Crystal & Symmetry & System & Method & Remark & Result \\
\hline
Pd$_{4}$Pt$_{4}$Fe & No. 139 & C$_\text{i}^{×}$ defect, 27 atoms/cell & DFT-PBEsol & doubtful & total magnetization of the cell 15.1 Bohr magnetons \\
AlIn$_{6}$P$_{7}$ & No. 8 & V$_\text{P}^{×}$ defect (site 4 of 4), 28 atoms/cell & AM05 & doubtful: the moment doesn't fit the electron count, so bands are partly filled on this k-mesh & total magnetization of the cell 0.852 Bohr magnetons; maximum atom-resolved spin moment 0.207 Bohr magnetons \\
anticotunnite Li$_{2}$O & - & P$_\text{O}$ defect, 1-in-16 replacement & DFT-PBEsol & - & total magnetization of the cell 1 Bohr magnetons; maximum atom-resolved spin moment 0.364 Bohr magnetons \\
HgCuSI & No. 33 & Cu$_\text{S}^{×}$ defect, 32 atoms/cell & DFT-PBEsol & doubtful & total magnetization of the cell 0.000 Bohr magnetons; maximum atom-resolved spin moment 0.000 Bohr magnetons \\
Zn$_{2}$Cd$_{3}$MgO$_{6}$ & No. 6 & V$_\text{Cd}^{×}$ defect (site 3 of 3), 24 atoms/cell & SCAN+rVV10 & - & total magnetization of the cell 2 Bohr magnetons; maximum atom-resolved spin moment 0.573 Bohr magnetons \\
Fe$_{2}$BaF$_{8}$ & No. 5 & V$_\text{F}^{×}$ defect (site 2 of 4), 33 atoms/cell & DFT-r2SCAN & doubtful: the moment doesn't fit the electron count, so bands are partly filled on this k-mesh & total magnetization of the cell 0.589 Bohr magnetons; maximum atom-resolved spin moment 4.114 Bohr magnetons \\
NbLiO$_{3}$ & No. 6 & F$_\text{O}$ defect (2-fold site), 1-in-18 replacement & DFT-r2SCAN & doubtful & total magnetization of the cell 0.444 Bohr magnetons; maximum atom-resolved spin moment 0.072 Bohr magnetons \\
PtFe$_{4}$Hf & No. 216 & V$_\text{Hf}^{×}$ defect, 24 atoms/cell & DFT-r2SCAN & doubtful & total magnetization of the cell 41.89 Bohr magnetons \\
CaSr$_{4}$S$_{5}$ & No. 139 & V$_\text{S}^{×}$ defect (next to 4 Ca and 2 Sr), 30 atoms/cell & DFT-r2SCAN & - & total magnetization of the cell 0.000 Bohr magnetons; maximum atom-resolved spin moment 0.000 Bohr magnetons \\
InAl2As3 & P3m1 & Ge substituting for As (site 2 of 6), 1 in 24 & r2SCAN+rVV10 & doubtful: the moment doesn't fit the electron count, so bands are partly filled on this k-mesh & total magnetization of the cell 0.554 Bohr magnetons; maximum atom-resolved spin moment 0.052 Bohr magnetons \\
GaIn$_{7}$Se$_{8}$ & - & Ga$_\text{Se}^{×}$ defect (site 3 of 4) in a sheet, 32 atoms/cell & DFT-r2SCAN & doubtful & total magnetization of the cell 0.333 Bohr magnetons; maximum atom-resolved spin moment 0.059 Bohr magnetons \\
Co$_{2}$B$_{2}$O$_{5}$ & No. 2 & Cd$_\text{Co}$ defect (site 2 of 2), 1-in-8 replacement & r2SCAN+rVV10 & - & total magnetization of the cell 21 Bohr magnetons; maximum atom-resolved spin moment 2.669 Bohr magnetons \\